Computed values

[WC] Co1 Fe2 Ni1 [P4/mmm], (110) surface plane, t_film = 8.1 Å (remark: doubtful: it includes the strain energy of another functional's geometry): surface energy per unit area = 2.43 J/m2
[DFT (LDA)] orthorhombic MnP [Pnma], (001) surface plane, t_film = 8.8 Å: electronic DOS in a window of about ±0.2 eV centered on the Fermi energy = 0.667 states/eV per atom, spin polarization near the Fermi level = -39.64 %, largest local spin magnetic moment μ_spin = 2.671 μB
[optB88-vdW] Hf1 O2 [P2_12_12], (010) surface plane, t_film = 10.3 Å: VBM depth below vacuum = 4.22 eV
[DFT-PBE] ordered Sn0.5Ge0.5Te0.25Se0.75, ultrathin sheet (remark: doubtful): VBM depth below vacuum = 4.71 eV
[DFT-PBEsol] C1 Hf2 N2 Zr1 [I4mm], (110) surface plane, t_film = 9.1 Å: surface energy per unit area = 1.72 J/m2
[SCAN] As2 In3 P1 [Imm2] (remark: doubtful: the gap is so narrow that the bands may be inverted): conduction-band effective mass = 0.02 m₀
[DFT-PBE] ScInN2 [R-3m], Fe substituting for In, 1 in 8: length of lattice vector a = 3.254 Å, c = 31.62 Å, mean dopant–neighbour distance over the 6 closest atoms = 2.271 Å, relative change in volume per atom = -1.346 %
[r²SCAN+D3(BJ)] C1 Sn1 [P6_3mc], neutral Sn vacancy defect (Vac_{Sn}) (site 1 of 2), (0001)-oriented, in-plane biaxial strain of +0.8%, supercell size 32 atoms: cell spin magnetic moment = 2.018 μB, largest local spin magnetic moment μ_spin = 0.535 μB
[DFT-PBEsol] Fe2As [P4/nmm], (001) surface, 5.8 Å film: electronic DOS in a window of about ±0.2 eV centered on the Fermi energy = 0.741 states/eV per atom, spin polarization near the Fermi level = -20.42 %, largest local spin magnetic moment μ_spin = 2.416 μB
[DFT (LDA)] CoAg, (11-20) film, about 8 Å thick ({110} on the underlying cubic axes): electronic DOS in a window of about ±0.2 eV centered on the Fermi energy = 1.260 states/eV per atom, spin polarization near the Fermi level = -69.83 %, largest local spin magnetic moment μ_spin = 1.815 μB
[PW91] Co2 Ir1 Ni1 [Pmmm] (remark: not the ground state): electronic DOS in a window of about ±0.2 eV centered on the Fermi energy = 1.497 states/eV per atom, mean Fermi speed = 2.442 10⁵ m/s, spin polarization near the Fermi level = -33.34 %, largest local spin magnetic moment μ_spin = 1.624 μB
[rVV10] Bi2 Ge1 Te4 [R-3m], ultrathin sheet, N = 2 layers: harmonic average of the effective mass of holes over crystal directions = 0.322 m₀
[DFT (r2SCAN)] CdSn2O3 [C2/m], (100) surface, 9.1 Å film: E_vac − E_CBM = 2.83 eV
[AM05] FeSb2, (001) film, about 8 Å thick, with Cr for the outermost Fe: electronic DOS in a window of about ±0.2 eV centered on the Fermi energy = 1.018 states/eV per atom, spin polarization near the Fermi level = -28.03 %, largest local spin magnetic moment μ_spin = 3.905 μB
[DFT-PBEsol] Ge1 Mo1 Si1 [I4mm], neutral O in an interstitial position (O_{i}), 27 atoms per supercell: maximum host-atom displacement = 0.221 Å
[vdW-DF-cx] ordered WTaS1.5Te1.5Se [P3m1], Bi atom occupying a Ta lattice site (Bi_{Ta}) (6-fold site), Bi doping level: 25%: electronic DOS in a window of about ±0.4 eV centered on the Fermi energy = 0.451 states/eV per atom
[HSEsol] antifluorite K2S, (111) surface plane, t_film = 17.2 Å: calculated lowest direct band-gap energy E_dir = 3.046 eV
[hybrid DFT (HSE06)] Mg3 Mn1 Te4 [P-4m2], neutral native Mn interstitial (Mn_{i}), 32 atoms per supercell: calculated ε(lowest unoccupied) − ε(highest occupied) = 1.050 eV, cell spin magnetic moment = 5 μB, largest local spin magnetic moment μ_spin = 4.367 μB
[DFT-PBEsol] Ti1 W3 [C2/m]: volume per atom = 15.6 Å^3/atom
[SevenNet-l3i5 (machine-learned potential)] Ag1 Co2 Ir1 [Pmmm], (110) surface plane, t_film = 4.3 Å (remark: doubtful): surface energy per unit area = 1.83 J/m2
[TPSS] ordered GeS0.5Te0.5 [Cm], (010) surface plane, t_film = 11.9 Å (remark: doubtful: it includes the strain energy of another functional's geometry): surface energy per unit area = 0.18 J/m2
[DFT-PBE] B20 CoSi [P213], Ni substituting for Co, 1 in 16 (remark: doubtful): substitution energy E_sub = 0.13 eV
[DFT-PBEsol] Ir3 Se4 Te4 [P-1], P atom occupying a Se lattice site (P_{Se}) (3-fold site), on 1 of 12 sublattice sites: electronic DOS in a window of about ±0.4 eV centered on the Fermi energy = 0.359 states/eV per atom
[PBE+D3(BJ)] ordered MoS0.5Se1.5 [C2/m], ultrathin sheet, N = 2 layers: mean nearest-neighbour (NN) spacing = 2.464 Å, thickness t measured between outermost atomic centres = 9.651 Å, mean interlayer d-spacing = 6.289 Å
[HSE06@PBE] LiBiSeTe [Pmn21], (100) surface, 8.9 Å film: calculated bandgap = 1.01 eV
[DFT-PBEsol] Ge1 Si1 W1 [P4/nmm], neutral O in an interstitial position (O_{i}), 24-atom supercell, referenced to the pure elements: formation energy = 4.35 eV
[DFT (LDA)] Co2 Ni1 Si6 [P-3m1], (11-20) surface plane, t_film = 7.5 Å: WF = 5.06 eV
[DFT-PBEsol] BaSrO4 [Pmn21]: E_form = -1.92 eV atom⁻¹
[r²SCAN+rVV10] Hf4 S12 Sn1 Ti1 [P-1] (remark: doubtful: it includes the strain energy of another functional's geometry): E_form = -1.58 eV atom⁻¹
[DFT (LDA)] Ag1 Bi1 O2 [C2/m], (010) surface plane, t_film = 3.5 Å: calculated lowest direct band-gap energy E_dir = 1.871 eV
[DFT-PBE] Ca2 Pb3 Sb2 Sn1 [P-4m2]: E_form = -0.37 eV atom⁻¹
[DFT-PBE] Si6 Ta1 W2 [C2/m], Hf atom occupying a W lattice site (Hf_{W}), on 1 of 6 sublattice sites: electronic DOS in a window of about ±0.4 eV centered on the Fermi energy = 0.247 states/eV per atom